BaSb2Te4 (P63mc, no. 186), temperature: 300, doping: 20 by scattering in proportion to the density of states in r2SCAN with spin-orbit coupling -> thermoelectric power for 10²⁰ electrons/cm³ at room temperature assuming a relaxation time inversely proportional to the density of states 11 uV/K, thermoelectric power for 10²⁰ holes/cm³ at room temperature in the DOS scattering model 56 uV/K
ScAl3C3 (P63/mmc, no. 194), temperature: 300, doping: 20 by scattering in proportion to the density of states in r2SCAN -> thermoelectric power for 10²⁰ electrons/cm³ at room temperature assuming a relaxation time inversely proportional to the density of states -95 uV/K, thermoelectric power for 10²⁰ holes/cm³ at room temperature in the DOS scattering model 43 uV/K